| crystal | space group | theory | magnetic moment per atom [μB/atom] |
|---|---|---|---|
| Ti4AlN2 | Cmcm, No. 63 | DFT (r2SCAN) | 0.0 |
| CaMnO3 (calcium manganate) | Pnma, No. 62 | r2SCAN+U+rVV10 | 0.0 |